Simulation summary

According to DFT-PBEsol, S substituting for N (next to 3 Sn) in Sn3Ge3N8 in P-6 (1 in 16) has a unit cell dimension a of 8.597 Å, a c of 3.278 Å, a mean distance between the dopant and its 3 nearest neighbours of 2.461 Å and a per-atom volume change ΔV/V_0 of 5.158 %. According to DFT-PBEsol, a film with its surfaces parallel to the (0001) planes of Sb (~15 Å thick, outermost Sb replaced by Sn) has an average nearest-neighbor distance ⟨d_NN⟩ of 2.925 Å, a geometric thickness (center to center of the outermost atoms) of 12.68 Å and a shortest interatomic distance between a substituted site and the remainder of the film of 2.897 Å.